| formula | symmetry | system | theory | result |
|---|---|---|---|---|
| MgTi35 | P-6m2 | - | r2SCAN | G 51 GPa; Young's modulus 133 GPa |
| Al8Ga7GeSb16 | P1 | - | HSEsol | ΔEf -0.20 eV atom⁻¹ |
| Ni6WZn | Cmmm | (0 2 1) slab | r2SCAN | surface energy γ 2.55 J/m² |
| Cu2O(SO4) (copper(II) oxysulfate) | C2/m | (1 0 -1) slab | r2SCAN+U | E_vac − E_VBM 7.55 eV |
| Hf3N4Y | P6_3/mmc | single tantalum impurity atom | r2SCAN | E_sol(Ta) 0.13 eV; dissolution energy of tantalum at saturation 0.62 eV; volume change per Ta solute atom -2.0 Å³ |
| AuCr7N16 | Amm2 | - | HSE06 | theoretical energy band gap 0.00 eV |
| ScPS4 (scandium thiophosphate) | P-1 | - | r2SCAN+rVV10 | hole effective mass in the lightest direction 1.10 m_0; hole effective mass in the heaviest direction 2.73 m_0; abs(Ev↑ − Ev↓) 0.00 eV; splitting between the top two valence bands at the VBM 0.33 eV |
| MgN4Zr3 | I4/mmm | single mercury impurity atom | r2SCAN | E_sol(Hg) 3.74 eV; dissolution energy of mercury at saturation 3.74 eV; volume change per Hg solute atom 4.3 Å³ |